Computed values

## ZrTiVN₃ [No. 156], +2.4% biaxial strain parallel to (0001)
r²SCAN results
remark: doubtful
shortest N–neighbor distance in the first coordination shell: 2.117 Å

## Ca₂N₂S [No. 15]
r²SCAN results
shortest N–neighbor distance in the first coordination shell: 1.241 Å
first-shell N bond distance (max.): 1.241 Å

## La₄N₂O₃ [No. 12]
HSE06 results
shortest N–neighbor distance in the first coordination shell: 2.330 Å
first-shell N bond distance (max.): 2.371 Å

## Al₈N₄AsP₃ [No. 8]
HSE06 results
shortest N–neighbor distance in the first coordination shell: 1.903 Å
first-shell N bond distance (max.): 2.027 Å